Computed values

With HISS, we obtain for the neutral C_i defect in MgNi (P6_3/mmc, no. 194) (36-atom supercell) a N(E) within ~0.4 eV of EF of 0.358 states/eV per atom.
With HSE06, we obtain for the Pd_Au defect in AuCu2Zn (I4/mmm, no. 139) (substitution level 1/8) a N(E) within ~0.4 eV of EF of 0.234 states/eV per atom.